DFT results

crystal	case	method	remark	molecular ΔE<sub>ads</sub> (negative for binding) [eV]
bare Ru(0001)	bis(ethylcyclopentadienyl)ruthenium adsorbed on a full inhibitor layer of hexanethiol (bound by HexSH → C6H13S* + ½ H2; 5.7 per nm²), less one molecule per cell,, 1.57 nm² cell	r²SCAN+rVV10	not checked against measurements	-0.65
aminated monoclinic HfO2(001), with 3.8 bridging NH2 and 3.8 bridging OH per nm²	tricarbonyl(trimethylenemethane)ruthenium adsorbed, 1.06 nm² cell	HSE06-D3(BJ)//r²SCAN+rVV10	not checked against measurements; a lower, reacted state exists; the slab has a lower form	-0.74
clean TiN(100)	Mo(CO)6 adsorbed on a full inhibitor layer of thiophene (bound by thiophene → C4H3S* + ½ H2; 3.9 per nm²), less one molecule per cell,, 1.78 nm² surface unit cell	rev-vdW-DF2//r²SCAN+rVV10	not checked against measurements	-0.77
bare tungsten(110)	Si2Cl6 adsorbed on a full inhibitor layer of butanethiol (bound by BuSH → C4H9S* + ½ H2; 6.1 per nm²), less one molecule per cell,, 1.48 nm² surface unit cell	rev-vdW-DF2//r²SCAN+rVV10	not checked against measurements; the reference layer relaxed to a lower form	-0.46
amorphous SiO<sub>2</sub> surface bearing 4.1 OH groups per nm²	bis(1-dimethylamino-2-propoxo)copper adsorbed on a full inhibitor layer of (dimethylamino)trimethylsilane (bound by SiMe3(NMe2) + H* → SiC3H9* + C2H7N; 2.8 per nm²), 1.45 nm² surface unit cell	rev-vdW-DF2//r²SCAN+rVV10	not checked against measurements; crowded by its periodic images; one patch of a glass that a learned potential made; the slab has a lower form	-0.61
bare platinum(111)	H2 adsorbed on a full inhibitor layer of butanethiol (bound by BuSH → C4H9S* + ½ H2; 5.4 per nm²), 1.67 nm² surface unit cell	RPBE//r²SCAN+rVV10	r2SCAN+rVV10 missed its lab check on layers' densities and losses; the reference surface relaxed to a lower form	0.02
bare copper(111)	tetraisopropoxohafnium adsorbed on a full inhibitor layer of acetic acid (bound by AcOH → C2H3O2* + ½ H2; 6.7 per nm²), 1.48 nm² surface unit cell	rev-vdW-DF2//r²SCAN+rVV10	not checked against measurements	-0.67
clean p(2×2)-reconstructed Ge(100) surface with asymmetric dimers	Si3H8 adsorbed, 1.28 nm² surface unit cell	rev-vdW-DF2//r²SCAN+rVV10	this method missed its lab check on desorption	-0.59
a-Si<sub>3</sub>N<sub>4</sub> with 4.3 NH<sub>2</sub>/nm² and 4.3 NH/nm²	HfCl4 adsorbed on a full inhibitor layer of octylphosphonic acid (bound by OctPO3H2 + NH2* → PC8H18O3* + NH3; 4.3 per nm²), 1.16 nm² surface unit cell	HSE06-D3(BJ)//r²SCAN+rVV10	not checked against measurements; one patch of a glass that a learned potential made; the slab has a lower form	-0.49
bare molybdenum(110)	Mo(CO)6 adsorbed on a full inhibitor layer of benzenethiol (bound by PhSH → C6H5S* + ½ H2; 2.0 per nm²), less one molecule per cell,, 1.54 nm² surface unit cell	rev-vdW-DF2//r²SCAN+rVV10	not checked against measurements; the adsorbed molecule has taken so much charge that it has all but reacted	-4.77